tungsten thermal ALD on the W(110) surface by alternating WOCl4 and CH3CH2OH pulses, doses: 10 Pa for 2 s then 100 Pa for 10 s, with 5 s purges
functional: a mean-field microkinetic model on optB88-vdW//rev-vdW-DF2 (worse than guessing on published processes)
remark: this model missed its lab check; no growth of W; that may be false, as this functional puts deposition too far uphill
net growth per cycle (GPC) of W at 100 °C: 0.00 atoms/nm²
net growth per cycle (GPC) of W at 400 °C: 0.00 atoms/nm²